First-principles data

* clean Si(001)-2×1, band of the symmetric Si-H stretch of SiH3 bonded to Sn (one mode per cell) at the reacting site after the step SiH4(g) → SiH3* + H* (at the two atoms of one dimer (bare Si and bare Sn)), 2.4 nm² cell: rev-vdW-DF2 (remark: the product may have lower forms) average length of the stretching bonds 1.497 Å
* amorphous SiO2 slab bearing 4.1 OH per square nanometer of surface, band of the O-H stretch of OH bonded to Si (2 modes per cell) at the reacting site before the step O-H* + SiHCl3 → O-SiHCl2* + HCl, 1.5 nm² cell: PBEsol (remark: one small patch, and a learned potential made the glass) average length of the stretching bonds 0.970 Å